Calculated properties

When NaAgLiSb (space group No. 186) (biaxially strained by -0.5% in the (0001) plane) is calculated with hybrid DFT (HSE06), the calculated VBM–CBM gap is 0.34 eV.
When PbNb2O6 (space group C2/m) (-3% biaxial strain in the (001) plane) is calculated with DFT (PBEsol), the E$_{strain}$ is 15.82 meV atom⁻¹ and the average in-plane stress (tensile positive) is -5.703 GPa.
When Cd$_{3}$In$_{2}$GaP$_{3}$Se$_{3}$ (space group No. 8) (under 2 GPa) is calculated with hybrid DFT (HSE06), the lowest Γ-point phonon frequency excluding acoustic modes (imaginary reported as negative) is 45.09 cm^-1.
When Ti$_{2}$CuNi$_{3}$Al$_{2}$ (space group No. 115) is calculated with MACE-MPA-0 (machine-learned potential), the bulk modulus B$_{0}$ is 150 GPa.
We ran DFT (PBEsol) on Cd$_{2}$Mg$_{3}$ZnTe$_{6}$ (space group No. 1) and found that its calculated VBM–CBM gap is 1.49 eV.
We ran r2SCAN0 on α-Zn$_{2}$V$_{2}$O$_{7}$ and found that its calculated VBM–CBM gap is 5.29 eV.
When CaSn$_{2}$Sb (space group No. 123) (biaxially strained by -4.5% in the (001) plane) is calculated with DFT (PBEsol), the lowest Γ-point phonon frequency excluding acoustic modes (imaginary reported as negative) is 57.09 cm^-1.
We ran MACE-MPA-0 (machine-learned potential) on Sr$_{2}$ZnO$_{2}$Br$_{2}$ (space group No. 12) and found that its Voigt–Reuss–Hill shear modulus is 18.24 GPa, its Young's modulus (Voigt–Reuss–Hill average) is 47.77 GPa, its Voigt-Reuss-Hill Poisson ratio ν$_{VRH}$ is 0.310, its aggregate compressional wave velocity V$_{P}$ is 3.800 km/s, its speed of sound (shear waves, polycrystal) is 1.995 km/s and its θ$_{D}$ from the mean sound velocity is 235.7 K.
When Zr$_{2}$NbCo$_{2}$ (space group No. 71) is calculated with hybrid DFT (HSE06), the average DOS within approximately ±0.2 eV of the Fermi level is 0.607 states/eV per atom, the Voigt–Reuss–Hill shear modulus is 45.94 GPa, the Young's modulus (Voigt–Reuss–Hill average) is 126.0 GPa, the Voigt-Reuss-Hill Poisson ratio ν$_{VRH}$ is 0.372, the aggregate compressional wave velocity V$_{P}$ is 5.355 km/s and the speed of sound (shear waves, polycrystal) is 2.419 km/s.
When ZrPdNiGa (space group F-43m) is calculated with DFT (LDA) (remark: doubtful: it includes the strain energy of another functional's geometry), the ΔE$_{f}$ is -0.63 eV/atom.
When ZnTe (space group F-43m) (+4.5% shear strain between [001] and [110]) is calculated with DFT (r2SCAN), the E$_{strain}$ is 6.082 meV atom⁻¹ and the shear stress is 1.516 GPa.
When Cu$_{3}$BiS$_{4}$ (space group No. 121) is calculated with DFT (r2SCAN), the cell parameter a is 5.470 Å, the cell parameter along the c axis is 10.80 Å, the crystallographic density D$_{x}$ is 5.424 g cm⁻³, the average nearest-neighbor distance ⟨d$_{NN}$⟩ is 2.321 Å and the average nearest-neighbor distance around Cu (CN = 4) is 2.284 Å.
When Ba4As2ClBr (space group P2/m) (on the lattice of Sr4As2ClBr) is calculated with DFT (PBEsol) (remark: without LO-TO splitting), the highest optical phonon frequency at Γ is 172 cm^-1.
When Zr$_{3}$S$_{5}$Te (space group No. 156) is calculated with BEEF-vdW, the average volume per atom is 26.0 A^3/atom.
When ZnTl$_{2}$Cl$_{2}$ (space group No. 139) (lattice parameters set to HgTl$_{2}$Cl$_{2}$ values) is calculated with DFT (r2SCAN), the average electronic part of the relative permittivity is 4.278 and the polarization-averaged long-wavelength refractive index is 2.068.
When MgSnAsP (space group No. 24) is calculated with WC (remark: doubtful: it includes the strain energy of another functional's geometry), the ΔE$_{f}$ is -0.29 eV/atom.
When LiTlO$_{2}$ (space group No. 156) is calculated with DFT (r2SCAN), the conduction-band effective mass is 0.31 mₑ.
When NaInH$_{4}$ (space group No. 63) is calculated with DFT (PBEsol), the reciprocal of the direction-averaged inverse hole effective mass is 0.872 mₑ, the Voigt–Reuss–Hill shear modulus is 6.57 GPa, the Young's modulus (Voigt–Reuss–Hill average) is 16.99 GPa, the Voigt-Reuss-Hill Poisson ratio ν$_{VRH}$ is 0.293 and the aggregate compressional wave velocity V$_{P}$ is 2.881 km/s.
We ran DFT (LDA) on NaZn$_{4}$As$_{3}$ (space group No. 166) and found that its average DOS within approximately ±0.2 eV of the Fermi level is 0.065 states/eV per atom.
When Na$_{2}$LaBiS$_{4}$ (space group No. 10) (uniaxial [100] strain of +1.5%, laterally clamped) is calculated with DFT (PBEsol), the static relative permittivity is 29.0.
We ran DFT (PBEsol) on Al$_{2}$B$_{3}$N$_{4}$Sb (space group No. 44) and found that its ΔE$_{f}$ is -0.44 eV/atom.
When Ni$_{7}$Cu (space group No. 225) (lattice parameters set to Ni$_{7}$Ag values) is calculated with OFR2, the average DOS within approximately ±0.2 eV of the Fermi level is 1.326 states/eV per atom, the degree of spin polarisation around E$_{F}$ is -74.18 % and the largest on-site spin moment is 0.634 μ_B.
When Al$_{2}$Te$_{2}$ClI (space group No. 1) is calculated with rVV10, the cell parameter a is 4.123 Å, the b-axis lattice constant is 6.324 Å, the cell parameter along the c axis is 8.203 Å, the crystallographic density D$_{x}$ is 3.785 g cm⁻³, the average nearest-neighbor distance ⟨d$_{NN}$⟩ is 2.449 Å and the average distance from Cl to the nearest atom is 2.134 Å.
When CaTl$_{2}$I$_{4}$ (space group No. 12) is calculated with DFT (PBEsol), the cell parameter a is 14.76 Å, the b-axis lattice constant is 4.598 Å, the cell parameter along the c axis is 9.387 Å, the crystallographic density D$_{x}$ is 5.664 g cm⁻³, the average nearest-neighbor distance ⟨d$_{NN}$⟩ is 3.170 Å and the lattice angle β of the conventional cell is 118.3 deg.
We ran DFT (r2SCAN) on Na$_{2}$Ga$_{2}$OSe$_{3}$ (space group No. 5) ([010] axis strained uniaxially by +0.5%) and found that its E$_{strain}$ is 0.076 meV atom⁻¹ and its σ (uniaxial, tension positive) is 0.217 GPa.
When TiSnSe4 (space group P-3m1) is calculated with HSE06+D3(BJ), the elastic tensor component C$_{33}$ is 51.93 GPa, the elastic tensor component C$_{44}$ is 15.40 GPa and the Voigt-Reuss-Hill Poisson ratio ν$_{VRH}$ is 0.237.
When Ga$_{5}$Al$_{2}$As$_{4}$Sb$_{3}$ (space group No. 160) (biaxially strained by -0.5% in the (10$\bar{1}$0) plane) is calculated with DFT (PBEsol) (remark: without LO-TO splitting), the highest optical phonon frequency at Γ is 363 cm^-1.
We ran DFT (PBEsol) on Hf$_{3}$PtS$_{7}$Te (space group No. 160) and found that its bulk modulus B$_{0}$ is 45 GPa.
We ran hybrid DFT (HSE06) on ZrTi2Si6 (space group C222) and found that its average DOS within approximately ±0.2 eV of the Fermi level is 0.324 states/eV per atom.
We ran r2SCAN+D3(BJ) on Sb$_{4}$Se$_{4}$BrCl$_{3}$ (space group No. 156) and found that its reciprocal of the direction-averaged inverse hole effective mass is 1.009 mₑ, its highest Γ-point phonon frequency of the simulation cell is 222.8 cm^-1 and its mixing energy relative to SbSeCl and SbSeBr in the P3m1 structure is 0.838 meV atom⁻¹.
We ran hybrid DFT (HSE06) on ScZrRuCo (space group No. 99) (biaxially strained by +1.2% in the (100) plane) and found that its calculated VBM–CBM gap is 0.00 eV.
When Al$_{3}$Ni$_{2}$ (space group No. 71) (biaxially strained by -2% in the (100) plane) is calculated with BEEF-vdW, the calculated VBM–CBM gap is 0.00 eV.